First-principles data

DSH run on BaMg2O3 (Immm, no. 71), at a pressure of 4 GPa finished: calculated band-gap energy = 6.17 eV
DFT-PBEsol run on Mg5ZnO6 (P-3m1, no. 164), at a pressure of 20 GPa finished: calculated band-gap energy = 4.15 eV